r2SCAN predicts that tetragonal Y$_{4}$CS$_{3}$ [I4/mmm] has a lattice constant a of 5.441 Å, a lattice constant c of 10.91 Å, a density of 4.770 g/cm³, a mean distance to the nearest neighbour of 2.615 Å and a shortest distance between two atoms of 2.434 Å. r2SCAN gives an Al dopant on a Si site (Al$_\text{Si}$) in trigonal Ba$_{3}$Ga$_{3}$Si$_{2}$NbO$_{14}$ [P321] (1/4 substitution) a lattice constant a of 8.586 Å, a lattice constant c of 5.184 Å, a mean distance from the doped site to its 4 nearest neighbours of 1.748 Å and a change in volume per atom of 0.831 %. r2SCAN gives a B dopant on a N site (B$_\text{N}$) (next to 6 V) in rhombohedral Ti$_{2}$V$_{2}$CN$_{3}$ [R$\bar{3}$m] (1/12 substitution) a lattice constant a of 2.976 Å, a lattice constant c of 28.98 Å, a mean distance from the doped site to its 6 nearest neighbours of 2.022 Å and a change in volume per atom of 0.884 %. r2SCAN predicts that monoclinic Sc$_{6}$N$_{5}$ [C2/m] has a lattice constant a of 5.536 Å, a lattice constant b of 9.571 Å, a lattice constant c of 5.533 Å, a density of 4.086 g/cm³, a mean distance to the nearest neighbour of 2.183 Å and a β of the conventional cell of 109.6 °. r2SCAN+D3(BJ) predicts that orthorhombic TaMo$_{3}$Se$_{8}$ [Imm2] has a lattice constant a of 3.342 Å, a lattice constant b of 25.79 Å and a lattice constant c of 5.795 Å. r2SCAN gives a Se dopant on a P site (Se$_\text{P}$) in hexagonal MgNiP [P6$_{3}$/mmc] (1/8 substitution) a lattice constant a of 3.757 Å, a lattice constant c of 7.390 Å, a mean distance from the doped site to its 3 nearest neighbours of 2.266 Å and a change in volume per atom of 1.415 %. PBEsol predicts that Lu substituting for Y (site 2 of 2) in cubic Y2O3 [Ia-3] (1 in 16) has a lattice constant a of 10.53 Å, a mean distance from the doped site to its 6 nearest neighbours of 2.237 Å and a change in volume per atom of -0.409 %. PBEsol predicts that triclinic Sn$_{8}$Ge$_{2}$S$_{9}$Se [P1] has a lattice constant a of 4.014 Å, a lattice constant b of 6.992 Å and a lattice constant c of 16.59 Å. r2SCAN gives a W dopant on a Sc site (W$_\text{Sc}$) in monoclinic ScTe$_{2}$ [C2/m] (1/10 substitution) a lattice constant a of 7.180 Å, a lattice constant b of 13.60 Å, a lattice constant c of 3.988 Å, a mean distance from the doped site to its 8 nearest neighbours of 2.925 Å and a change in volume per atom of -1.735 %. rev-vdW-DF2 predicts that monoclinic SnGeSSe [Pm] has a lattice constant a of 4.434 Å, a lattice constant b of 3.941 Å and a lattice constant c of 22.20 Å. r2SCAN gives a Li dopant on a Hg site (Li$_\text{Hg}$) (next to 2 Se and 2 Te) in monoclinic CdHgSeTe [P2] (1/6 substitution) a lattice constant a of 7.671 Å, a lattice constant b of 4.390 Å, a lattice constant c of 10.01 Å, a mean distance from the doped site to its 4 nearest neighbours of 2.721 Å and a change in volume per atom of -1.750 %. r2SCAN predicts that a P dopant on an O site (P$_\text{O}$) (site 2 of 3) in orthorhombic Al$_{4}$CO$_{4}$ [Cmc2$_{1}$] (1/16 substitution) has a lattice constant a of 5.760 Å, a lattice constant b of 8.558 Å, a lattice constant c of 9.219 Å, a mean distance from the doped site to its 3 nearest neighbours of 2.289 Å and a change in volume per atom of 1.947 %.